Computed values

MGGAC predicts that AgSnBi (F-43m) has an electronic density of states near the Fermi level (within about 0.4 eV) of 0.353 states/eV per atom.

rev-vdW-DF2 gives Nb2C (diniobium carbide) (P-3m1, No. 164) an electronic density of states near the Fermi level (within about 0.4 eV) of 0.550 states/eV per atom.

BEEF-vdW gives V_Si^{0} (site 5 of 6) in Si11C (P-4m2, No. 115) (48-atom cell) an electronic density of states near the Fermi level (within about 0.4 eV) of 0.127 states/eV per atom.

GGA-PBEsol gives Cu_Ni (6-fold site) in Ni2AgAl3 (P3m1, No. 156) (1 in 8) an electronic density of states near the Fermi level (within about 0.4 eV) of 0.492 states/eV per atom.

GGA-PBEsol gives V_Sn^{0} in Ti2ZnSn (P4/mmm, No. 123) (32-atom cell) an electronic density of states near the Fermi level (within about 0.4 eV) of 0.920 states/eV per atom.

GGA-PBEsol predicts that Hf_Zr (8-fold site) in Zr5Pb3 (P63/mcm, No. 193) (10% Hf) has an electronic density of states near the Fermi level (within about 0.4 eV) of 0.718 states/eV per atom.

GGA-PBEsol gives ScRuSi (P-62m, No. 189) an electronic density of states near the Fermi level (within about 0.4 eV) of 0.321 states/eV per atom.

HISS predicts that Mn3Cu4Ge2 (P-62m, No. 189) has an electronic density of states near the Fermi level (within about 0.4 eV) of 0.243 states/eV per atom, a near-EF spin polarization of -20.55 % and a maximum local spin moment of 4.092 Bohr magnetons.

r²SCAN predicts that V_Ti^{0} (site 2 of 2) in HfTi4C5 (C2/m, No. 12) (30-atom cell) has an electronic density of states near the Fermi level (within about 0.4 eV) of 0.260 states/eV per atom.

GGA-PBEsol predicts that V_Y^{0} (site 2 of 2) in CaY3Si8 (P-4m2, No. 115) (48-atom cell) has an electronic density of states near the Fermi level (within about 0.4 eV) of 0.387 states/eV per atom.

LDA gives CoB (cobalt monoboride) (Cmcm, No. 63) an electronic density of states near the Fermi level (within about 0.4 eV) of 0.457 states/eV per atom.

HSE06+D3(BJ) gives Ta2Sn3Se10 (P-1, No. 2) an electronic density of states near the Fermi level (within about 0.4 eV) of 0.173 states/eV per atom.

HSE gives Pd2AuZn (P4/mmm, No. 123) an electronic density of states near the Fermi level (within about 0.4 eV) of 0.215 states/eV per atom.

r²SCAN predicts that Nb_V^{0} in Nb3WVC5 (R3m, No. 160) (40-atom cell) has an electronic density of states near the Fermi level (within about 0.4 eV) of 0.403 states/eV per atom.

HSE predicts that a neutral Cs interstitial in CsMnVCl6 (P312) (27-atom cell) has an electronic density of states near the Fermi level (within about 0.4 eV) of 0.149 states/eV per atom, a near-EF spin polarization of 100 %, a net magnetic moment of the simulation cell (spin only) of 22 Bohr magnetons and a maximum local spin moment of 4.634 Bohr magnetons.

HISS predicts that a neutral Ba vacancy in BaMg4GeSi2 (P4/mmm) (32-atom cell) has an electronic density of states near the Fermi level (within about 0.4 eV) of 0.196 states/eV per atom.

r2SCAN+SOC gives CrB-type tantalum monoboride an electronic density of states near the Fermi level (within about 0.4 eV) of 0.189 states/eV per atom.

HSE gives LaTiAlGe2 (I-4m2, No. 119) an electronic density of states near the Fermi level (within about 0.4 eV) of 0.490 states/eV per atom.

r2SCAN+D3(BJ)-ATM gives Si_As^{0} in Cd2SnSiAs4 (I-42m, No. 121) (32-atom cell) an electronic density of states near the Fermi level (within about 0.4 eV) of 0.198 states/eV per atom.

r2SCAN+SOC predicts that Ru2Cl5I (Amm2) has an electronic density of states near the Fermi level (within about 0.4 eV) of 0.658 states/eV per atom.

r2SCAN+SOC gives W_Ta (site 1 of 2) in Ta4SnC2As (P-6m2, No. 187) (1 in 16) an electronic density of states near the Fermi level (within about 0.4 eV) of 0.373 states/eV per atom.

r²SCAN gives V_Cu^{0} in BaIrRhCu (R3m, No. 160) (32-atom cell) an electronic density of states near the Fermi level (within about 0.4 eV) of 0.598 states/eV per atom, a near-EF spin polarization of -35.77 % and a maximum local spin moment of 0.627 Bohr magnetons.

r²SCAN predicts that La_Sr in SrMgAuAg (R3m, No. 160) (1 in 13) has an electronic density of states near the Fermi level (within about 0.4 eV) of 0.439 states/eV per atom.

HSE gives Tl_Al in Y4RhAl (F-43m, No. 216) (1 in 4) an electronic density of states near the Fermi level (within about 0.4 eV) of 0.600 states/eV per atom.